First-principles data

Q: What does HSE06 on r²SCAN geometries give for a Ga atom (bonded to 4 O at 1.85 to 1.91 Å) in amorphous InGaZnO4 of low density (5.53 g/cm³) (defect-free, quenched sample 1) (remark: such values missed their lab check; a learned potential made the glass)?
A: The ⁷¹Ga C_Q is 14.5 MHz.